Calculated properties

1. thermal-mode ALD Pt on Pt(111) (precursor: Pt(CH<sub>2</sub>CHCH<sub>2</sub>)<sub>2</sub>, co-reactant: H<sub>2</sub>), doses: 10 Pa for 2 s then 100 Pa for 10 s, with 5 s purges: a mean-field microkinetic model on r2SCAN+rVV10//rev-vdW-DF2 (worse than guessing on published processes) (remark: this model missed its lab check; the precursor already loosens a ligand as it lands; the model has no sink for the precursor's carbon, so any that stays limits growth; self-limited growth; growth that counts as self-limited may still rise with the dose) net per-cycle Pt growth at 300 °C 16 atoms/nm², net per-cycle Pt growth at 400 °C 7.5 atoms/nm²